{"formula": "alpha-MoTe2", "xc": "DFT (PBE)", "magnetic moment [μB/atom]": 0.0}
{"formula": "AlLa3MgS7", "sg": "P6_3", "xc": "hybrid DFT (HSE06)", "magnetic moment [μB/atom]": 0.0}
{"formula": "BiInO3", "sg": "Pna2_1", "xc": "HSE06+D3", "magnetic moment [μB/atom]": 0.0}
{"formula": "HfIrPt2", "sg": "Cmcm", "xc": "DFT (r2SCAN)", "magnetic moment [μB/atom]": 0.0}
{"formula": "FrBiF6", "sg": "Fm-3m", "xc": "DFT (r2SCAN)", "magnetic moment [μB/atom]": 0.0}
{"formula": "ThCr2Si2-type As2BaPd2", "xc": "DFT (PBE)", "magnetic moment [μB/atom]": 0.0}